DFT results

* Me-amd adsorbed on Ru(10-15) precovered with 17.7 Si per nm², 1.69 nm² cell, Me-amd: N,N'-dimethylacetamidinate: rev-vdW-DF2 (remark: this method missed its lab check on clean surfaces; the surface itself rearranges; the layer rearranges into a lower form than its reference; the layer is metastable) formation energy relative to CH₄(g), NH₃(g) and H₂(g) 2.63 eV
* CH₃CH(CH₂)CH₃ adspecies on the Al termination of NiAl(100): RPBE//rev-vdW-DF2 (remark: the same calculation in rev-vdW-DF2 missed its lab check) formation energy relative to CH₄(g) and H₂(g) 2.66 eV
* a Si vacancy near the interface of Si2N2O on Si(001), 9.0 Å into the Si from interface 2, at a site bonded to 4 Si, Fermi level at the VBM of Si, against Si: HISS (remark: one site in one model; not checked against measurements) formation energy (q = +2) 4.17 eV
* Ga interstitial near the amorphous HfO₂/amorphous In₃GaZn₂O₈ interface, 3.5 Å into the amorphous HfO2 from interface 1, bonded to 5 O at charge +3, bonded to 1 Hf + 3 O at charge +1, Fermi level at the VBM of amorphous In3GaZn2O8, against α-Ga: r2SCAN meta-GGA (remark: one site in one model; not converged with the cell's size; not checked against measurements) formation energy (q = +3) -4.71 eV, formation energy (q = +2) -2.28 eV, formation energy (q = +1) -0.84 eV